We ran DD-PBE0 on interstitial H in amorphous In-Al-O with an In/Al atomic ratio of 2/1 (mean over sites) (remark: a learned potential made the glass; leaves out levels buried in the valence band, so may be too shallow) and found that its filled Kohn-Sham level of H relative to the conduction band minimum, charge -1 is -3.08 eV.